crystal, system, functional, remark, result
cleavage of the Si–N bond of the silicon nitride cluster model Si(OH)3-NHSi(OH)3 by H3PO4 in aqueous solution, "extra explicit waters: 3, etchant: 1 M, mechanism: associative", r2SCAN-D4/SMD//B3LYP-D4, "this method missed its lab check; in ωB97M-V/SMD it lies below a neighboring minimum, so is no barrier from that side", G(TS2) − G(separated reactants) for H transfer at 25 °C 0.5 kJ mol⁻¹
"Si0.5Ge0.5(100)-(2×1), with one H on each dimer atom", "etch step (*Ge)(*Si)(*SiH)GeH + H2O(g) → (*Ge)(*Si)GeH(OH) + *SiH2 (H2O breaking the Ge-Si dimer bond), at the Ge that starts bonded to H at 1.54, Si at 2.40, Si at 2.46 and Ge at 2.44 Å, whose 2.46 Å bond breaks, 1.22 nm² cell", transition-state theory on HSE06-D3(BJ)//r2SCAN+rVV10 with a ωB97M-V cluster correction, r2SCAN+rVV10 missed its lab check on barriers; one random arrangement of the alloy, log₁₀ of the barrier-crossing rate (s⁻¹ per free site) from the gas phase at 25 °C and 1 Torr -21.4; log₁₀ of the barrier-crossing rate (s⁻¹ per free site) from the gas phase at 250 °C and 1 Torr -10.9; log₁₀ of the barrier-crossing rate (s⁻¹ per free site) from the gas phase at 600 °C and 1 Torr -5.2; log10 of the rate constant in s⁻¹ for reaction from the adsorbed state at 25 °C -15.1; log10 of the rate constant in s⁻¹ for reaction from the adsorbed state at 250 °C -3.5
otherwise clean germanium (001)-(2×1) surface, "reaction CH3* + H* → CH4(g) (recombinative desorption) at neighbouring atoms of two dimers in one row (Ge-CH3 and Sn-H), periodic surface cell, 2.56 nm²", transition-state theory on HSE06-D3(BJ)//r2SCAN+rVV10, r2SCAN+rVV10 missed its lab check on barriers, lg(k/s⁻¹) at 300 °C -8.8; lg(k/s⁻¹) at 400 °C -5.5; lg(k/s⁻¹) at 500 °C -3.1
oxygen vacancy with added NH near the interface of orthorhombic HfO2(100) on amorphous SiO2, depth into orthorhombic HfO2 from interface 1: 0.3 Å, HISS, one site in one model; shallow levels aren't counted; the passivant doesn't stay bonded at the defect; includes a wider rearrangement of the stack; a more oxidized form may be more stable; its depth differs with its charge, stable charge q for E_F at the VBM of orthorhombic HfO2 4 e; favoured charge state with the Fermi level at the conduction band edge of orthorhombic HfO2 0.00 e
wurtzite Zn0.67Mg0.33O(0001) sandwiched between short-circuited Ti-terminated TiB2(0001) electrodes, "8 cation planes thick, ordered alloy with zigzag chains of the rarer cation, AlB2-type TiB2 strained to fit the film, single domain", r2SCAN+rVV10, "not checked against measurements; the electrode is strained by up to 7.3%; an interface reacted; carriers spilled into the film in r2SCAN+rVV10, so barriers and fields reflect a pinned band edge, not the interface", out-of-plane polarization at the film center normalized to the bulk value 105 %
a-In-Zn-O (cation ratio In:Zn = 1:5), "In atom (bonded to 6 O at 2.07 to 2.42 Å), defect-free, melt-quenched sample 5", HSE06 on r2SCAN geometries, "such values missed their lab check, which had only other elements; a learned potential made the glass", ¹¹⁵In quadrupolar coupling constant C_Q -311 MHz
hydrogenated amorphous carbon (a-C:H) with 36% H (modelled as C96H54), "reaction C=C + NH3 → C(NH2)-CH of one molecule with one C=C bond, at one 1.36 Å bond picked for a low transition state, with the attacked C bonded to 3 C, and the double bond's other C to 3 C at angles of 117° and 124° to the bond, in the product", r2SCAN+rVV10, the glass is a bond-switching model, distance from the attacked C to the double bond's other C 1.57 Å; separation between the C under attack and the incoming molecule's N 1.47 angstrom; distance between the N of the molecule and the transferred H 2.19 angstrom; distance from the double bond's other C to the transferred H 1.10 Å
α-cristobalite SiO2(101) surface with 4.9 single silanol groups per nm², "band of the torsion of OH bonded to Si (one mode per cell) at the reacting site before the step O-Mo(NMe2)3* → O-MoH(NMe2)2* + MeN=CH2 (earlier: Mo(NMe2)4 binds at O-H and loses NMe2 as HNMe2), supercell cross-section 1.6 nm²", rev-vdW-DF2, such values missed their lab check in r2SCAN+rVV10, harmonic vibrational wavenumber ν̃ 855 cm-1